compound, space group, case, functional, total energy per atom referenced to zero strain [meV per atom], uniaxial stress (tension positive) [GPa]
ScGaAl2N4, P3m1, "-1.5% uniaxial strain along [0001], other dimensions held", MACE-MPA-0 (machine-learned potential), 2.236, -4.059
SiO2, C2, -1.5% uniaxial strain along [100], non-SCC DFTB (tight binding), 0.664, -0.853